With harmonic transition-state theory on r2SCAN+rVV10//rev-vdW-DF2, we obtain for the step HCOOH* → CHOH* + O* on COD-precovered Ru(0001) (1.3 COD/nm²) (1.59 nm² cell, cod: 1,5-cyclooctadiene) (remark: the same calculation in rev-vdW-DF2 missed its lab check on clean surfaces' barriers; any barrier to entering the layer is left out) a log10 of the unblocked reaction probability per gas-surface encounter at 300 °C (no blocking by the layer) of -2.3. With harmonic transition-state theory on optB88-vdW//rev-vdW-DF2, we obtain for the surface reaction Mo(C6H6)2* → Mo(cyclo[CCHCHCHCHCH])(C6H6)* + H* on Mo(321) precovered to 1.2 × 10¹⁴ C6H6 per cm² (1.67 nm² of surface per periodic cell) (remark: the same calculation in rev-vdW-DF2 missed its lab check on clean surfaces' barriers; DFT didn't follow the whole path; may be too fast, as any rise to the separated fragments isn't counted) a log10 of the unblocked reaction probability per gas-surface encounter at 300 °C (no blocking by the layer) of 0.0. Calculations on the reaction Ir(acac)(CO)2* → Ir(CH3C(O)CC(CH3)O)(CO)2* + H* on Ir(211) precovered with 6.6 CH3 per nm² (1.82 nm² cell, acac: acetylacetonate) with harmonic transition-state theory on rev-vdW-DF2 (remark: this method missed its lab check on clean surfaces' barriers; may be too fast, as any rise to the separated fragments isn't counted) yield a log10 of the unblocked reaction probability per gas-surface encounter at 300 °C (no blocking by the layer) of 0.0. With harmonic transition-state theory on RPBE//rev-vdW-DF2, we obtain for the reaction Rh(acac)(cod)* → Rh(acac)* + cod* on Rh(111) precovered with 7.6 O per nm² (1.57 nm² cell, acac: acetylacetonate, cod: 1,5-cyclooctadiene) (remark: the layer has a lower arrangement that the search missed; the layer rearranges into a higher form than its reference, and a lower one may exist; the search may have missed a lower arrangement of the layer; only an estimate, as no saddle converged; may be too fast, as any rise to the separated fragments isn't counted) a log10 of the unblocked reaction probability per gas-surface encounter at 300 °C (no blocking by the layer) of -25.9.